Calculated properties

| Crystal | Space group | Case | Method | Remark | Result |
|---|---|---|---|---|---|
| wurtzite GaN | P63mc | Li on Ga's site next to Mg on Ga's site, net spin 1 μB at charge 0 and 2 μB at charge -1, in a metastable form at charge 0 | HSE06 + one-dimensional multiphonon theory | may be a broken-symmetry spin state; the carrier changes its orbital on the way; from an extrapolated curve; near or past the s-wave limit, so it only shows fast capture; such values missed their lab check badly, and real capture can be far faster | hole trapping cross-section at 300 K, direct multiphonon mechanism, trap charge -1 before capture 5.5e-13 cm²; hole trapping cross-section at 150 K, direct multiphonon mechanism, trap charge -1 before capture 1.2e-12 cm²; hole trapping cross-section at 450 K, direct multiphonon mechanism, trap charge -1 before capture 3.4e-13 cm²; C_p (300 K, direct multiphonon capture, defect charge q = -1 before capture) 5.5e-06 cm³/s; apparent activation energy E_σ for hole capture at charge -1, from the cross-section near 300 K -0.03 eV |
| c-silicon | - | (Ga_Si + Ni_i) complex, net spin 1 μB at charge 0 and 0 μB at charge -1 | r²SCAN + one-dimensional multiphonon theory with HSE06 coupling | from an extrapolated curve; other routes probably dominate; such values missed their lab check badly, and real capture can be far faster | hole trapping cross-section at 300 K, direct multiphonon mechanism, trap charge -1 before capture 1.7e-17 cm² |
| c-indium oxide | - | N_O, net spin 1 μB at charge +2 and 0 μB at charge +1 | r²SCAN + one-dimensional multiphonon theory with HSE06 coupling | one charge is never the lowest (negative U); other routes probably dominate; such values missed their lab check badly, and real capture can be far faster | electron trapping cross-section at 300 K, direct multiphonon mechanism, trap charge +2 before capture 1.3e-16 cm² |
| HfO2 (hafnium oxide) | Pca21, no. 29 | Mg_Hf, net spin 1 μB at charge +1 and 0 μB at charge 0, in a metastable form at charge 0 | DD-r²SCAN + one-dimensional multiphonon theory with HSE06 coupling | the same atoms are lower as another defect; the carrier changes its orbital on the way; from an extrapolated curve; near or past the s-wave limit, so it only shows fast capture; such values missed their lab check badly, and real capture can be far faster | hole trapping cross-section at 300 K, direct multiphonon mechanism, trap charge 0 before capture 5.5e-14 cm² |
| hexagonal La2O3 | P-3m1 | vanadium (V, which isn't a vacancy) on La's site, net spin 1 μB at charge +1 and 2 μB at charge 0 | HISS + one-dimensional multiphonon theory with HSE06 coupling | the host also self-traps holes; from an extrapolated curve; such values missed their lab check badly, and real capture can be far faster | hole trapping cross-section at 300 K, direct multiphonon mechanism, trap charge 0 before capture 3.3e-20 cm² |
| α-alumina | R-3c, no. 167 | Ta_Al, net spin 1 μB at charge +1 and 2 μB at charge 0 | HISS + one-dimensional multiphonon theory with HSE06 coupling | other routes probably dominate; depends on where the coupling is taken; such values missed their lab check badly, and real capture can be far faster | electron trapping cross-section at 300 K, direct multiphonon mechanism, trap charge +1 before capture 2.7e-20 cm² |
| 4H-SiC | P63mc | Mg on Si's site next to Mg on Si's site, on the hexagonal site of Si and the quasi-cubic site of Si, net spin 5 μB at charge +1 and 4 μB at charge 0, in a metastable form at charge 0 | HISS + one-dimensional multiphonon theory with HSE06 coupling | the spin is unsure; from an extrapolated curve; such values missed their lab check badly, and real capture can be far faster | hole trapping cross-section at 300 K, direct multiphonon mechanism, trap charge 0 before capture 1.2e-14 cm² |
| rutile SnO2 | P42/mnm | Ru on Sn's site, net spin 3 μB at charge +1 and 2 μB at charge 0 | HISS + one-dimensional multiphonon theory with HSE06 coupling | other routes probably dominate; such values missed their lab check badly, and real capture can be far faster | electron trapping cross-section at 300 K, direct multiphonon mechanism, trap charge +1 before capture 4.2e-22 cm² |
| monoclinic zirconia | P21/c, no. 14 | N_i, net spin 0 μB at charge +1 and 1 μB at charge 0, in a metastable form at charge +1 | DD-r²SCAN + one-dimensional multiphonon theory with HSE06 coupling | a lower electronic state was found; one charge is never the lowest (negative U); one vibration describes it poorly; the host also self-traps holes; such values missed their lab check badly, and real capture can be far faster | hole trapping cross-section at 300 K, direct multiphonon mechanism, trap charge 0 before capture 1.1e-18 cm² |
| wurtzite zinc oxide | P63mc, no. 186 | (Ag_Zn + V_O) complex, net spin 0 μB at charge +1 and 1 μB at charge 0 | HISS + one-dimensional multiphonon theory with HSE06 coupling | one charge is never the lowest (negative U); other routes probably dominate; such values missed their lab check badly, and real capture can be far faster | hole trapping cross-section at 300 K, direct multiphonon mechanism, trap charge 0 before capture 2.1e-22 cm² |
| zircon-type hafnium silicate | - | Sn_Hf, net spin 0 μB at charge 0 and 1 μB at charge -1 | r²SCAN + one-dimensional multiphonon theory with HSE06 coupling | one charge is never the lowest (negative U); from an extrapolated curve; such values missed their lab check badly, and real capture can be far faster | electron trapping cross-section at 300 K, direct multiphonon mechanism, trap charge 0 before capture 1.6e-15 cm² |
| anatase (titanium dioxide) | - | Mn_Ti, net spin 3 μB at charge 0 and 4 μB at charge -1 | HISS + one-dimensional multiphonon theory with HSE06 coupling | the host also self-traps holes; other routes probably dominate; such values missed their lab check badly, and real capture can be far faster | hole trapping cross-section at 300 K, direct multiphonon mechanism, trap charge -1 before capture 1.1e-19 cm² |
| sphalerite (zinc sulfide) | - | Cr_Zn, net spin 4 μB at charge 0 and 5 μB at charge -1 | DD-r²SCAN + one-dimensional multiphonon theory with HSE06 coupling | the carrier changes its orbital on the way; other routes probably dominate; such values missed their lab check badly, and real capture can be far faster | electron trapping cross-section at 300 K, direct multiphonon mechanism, trap charge 0 before capture 2.7e-23 cm² |
| HfZrO4 (HZO) | Pc, no. 7 | Sb_Hf, net spin 1 μB at charge 0 and 0 μB at charge -1 | r²SCAN + one-dimensional multiphonon theory with HSE06 coupling | one charge is never the lowest (negative U); such values missed their lab check badly, and real capture can be far faster | electron trapping cross-section at 300 K, direct multiphonon mechanism, trap charge 0 before capture 2.5e-19 cm² |
| zinc blende gallium arsenide | F-43m, no. 216 | (Si_As + V_As) complex, net spin 1 μB at charge +1 and 0 μB at charge 0 | r²SCAN + one-dimensional multiphonon theory with HSE06 coupling | one charge is never the lowest (negative U); one vibration describes it poorly; one charge would lose its carrier to a band; other routes probably dominate; such values missed their lab check badly, and real capture can be far faster | electron trapping cross-section at 300 K, direct multiphonon mechanism, trap charge +1 before capture 6.2e-20 cm² |
| tetragonal SrTiO3 | I4/mcm | vacancy of Ti, net spin 1 μB at charge -1 and 0 μB at charge -2, in a metastable form at charge -2 | r²SCAN + one-dimensional multiphonon theory with HSE06 coupling | one charge is never the lowest (negative U); depends on the cell's size; may include a distortion of the host itself; other routes probably dominate; such values missed their lab check badly, and real capture can be far faster | electron trapping cross-section at 300 K, direct multiphonon mechanism, trap charge -1 before capture 1.3e-16 cm² |
| β-Si3N4 | P63/m | P on Si's site next to a vacancy of N, on the N site with 3 Si neighbours at a mean 1.74 Å, net spin 0 μB at charge 0 and 1 μB at charge -1 | HSE06 + one-dimensional multiphonon theory | one charge is never the lowest (negative U); from an extrapolated curve; depends on where the coupling is taken; such values missed their lab check badly, and real capture can be far faster | electron trapping cross-section at 300 K, direct multiphonon mechanism, trap charge 0 before capture 1.8e-16 cm²; electron trapping cross-section at 150 K, direct multiphonon mechanism, trap charge 0 before capture 2.1e-16 cm²; electron trapping cross-section at 450 K, direct multiphonon mechanism, trap charge 0 before capture 1.8e-16 cm²; C_n (300 K, direct multiphonon capture, defect charge q = 0 before capture) 2.5e-09 cm³/s; apparent activation energy for thermally activated electron capture, from σ_n(T) near 300 K, capture at charge 0 0.00 eV |
| wurtzite aluminum nitride | P63mc, no. 186 | Mo_Al, net spin 2 μB at charge +1 and 1 μB at charge 0 | r²SCAN + one-dimensional multiphonon theory with HSE06 coupling | the spin is unsure; from an extrapolated curve; other routes probably dominate; depends on where the coupling is taken; such values missed their lab check badly, and real capture can be far faster | electron trapping cross-section at 300 K, direct multiphonon mechanism, trap charge +1 before capture 3.6e-18 cm² |
| alpha-quartz SiO2 | P3221 | Al on Si's site next to C on Si's site, net spin 1 μB at charge 0 and 0 μB at charge -1 | HSE06 + one-dimensional multiphonon theory | the carrier changes its orbital on the way; one vibration describes it poorly; from an extrapolated curve; other routes probably dominate; near or past the s-wave limit, so it only shows fast capture; such values missed their lab check badly, and real capture can be far faster | hole trapping cross-section at 300 K, direct multiphonon mechanism, trap charge -1 before capture 3.8e-14 cm²; hole trapping cross-section at 150 K, direct multiphonon mechanism, trap charge -1 before capture 7.5e-14 cm²; hole trapping cross-section at 450 K, direct multiphonon mechanism, trap charge -1 before capture 2.6e-14 cm²; C_p (300 K, direct multiphonon capture, defect charge q = -1 before capture) 2.2e-07 cm³/s; apparent activation energy E_σ for hole capture at charge -1, from the cross-section near 300 K -0.02 eV |
| diamond-cubic Ge | Fd-3m | Al on Ge's site next to N on Ge's site, net spin 1 μB at charge -1 and 0 μB at charge -2 | HSE06 + one-dimensional multiphonon theory | one charge is never the lowest (negative U); the carrier changes its orbital on the way; such values missed their lab check badly, and real capture can be far faster | electron trapping cross-section at 300 K, direct multiphonon mechanism, trap charge -1 before capture 7.6e-15 cm²; electron trapping cross-section at 150 K, direct multiphonon mechanism, trap charge -1 before capture 7.2e-15 cm²; electron trapping cross-section at 450 K, direct multiphonon mechanism, trap charge -1 before capture 7e-15 cm²; C_n (300 K, direct multiphonon capture, defect charge q = -1 before capture) 1.9e-07 cm³/s; apparent activation energy for thermally activated electron capture, from σ_n(T) near 300 K, capture at charge -1 0.00 eV |
| periclase (magnesium oxide) | - | Ge_Mg, net spin 0 μB at charge +2 and 1 μB at charge +1 | r²SCAN + one-dimensional multiphonon theory with HSE06 coupling | one charge is never the lowest (negative U); from an extrapolated curve; near or past the s-wave limit, so it only shows fast capture; such values missed their lab check badly, and real capture can be far faster | electron trapping cross-section at 300 K, direct multiphonon mechanism, trap charge +2 before capture 4.8e-12 cm² |
| InGaZnO4 (IGZO) | P2/m, no. 10 | (V_In + H_i) complex, with its cations ordered, on the In site with 6 O neighbours at a mean 2.19 Å, net spin 2 μB at charge +2 and 1 μB at charge +1 | DD-r²SCAN + one-dimensional multiphonon theory with HSE06 coupling | the same atoms are lower as another defect; one vibration describes it poorly; from an extrapolated curve; other routes probably dominate; such values missed their lab check badly, and real capture can be far faster | hole trapping cross-section at 300 K, direct multiphonon mechanism, trap charge +1 before capture 3.5e-21 cm² |
| h-boron nitride | P63/mmc, no. 194 | Mg_B, net spin 1 μB at charge 0 and 0 μB at charge -1 | r²SCAN + one-dimensional multiphonon theory with HSE06 coupling | it has rearranged away from the named sites; from an extrapolated curve; other routes probably dominate; such values missed their lab check badly, and real capture can be far faster | hole trapping cross-section at 300 K, direct multiphonon mechanism, trap charge -1 before capture 2.3e-16 cm² |
| β-gallium oxide | C2/m, no. 12 | (Ca_Ga + V_Ga) complex, on the Ga site with 4 O neighbours at a mean 1.84 Å and the Ga site with 6 O neighbours at a mean 2.00 Å, net spin 1 μB at charge -1 and 0 μB at charge -2 | HSE06 + one-dimensional multiphonon theory | one charge is never the lowest (negative U); the carrier changes its orbital on the way; the host also self-traps holes; from an extrapolated curve; near or past the s-wave limit, so it only shows fast capture; such values missed their lab check badly, and real capture can be far faster | hole trapping cross-section at 300 K, direct multiphonon mechanism, trap charge -2 before capture 4.7e-13 cm²; hole trapping cross-section at 150 K, direct multiphonon mechanism, trap charge -2 before capture 4.2e-13 cm²; hole trapping cross-section at 450 K, direct multiphonon mechanism, trap charge -2 before capture 5.5e-13 cm²; C_p (300 K, direct multiphonon capture, defect charge q = -2 before capture) 2.9e-06 cm³/s; apparent activation energy E_σ for hole capture at charge -2, from the cross-section near 300 K 0.01 eV |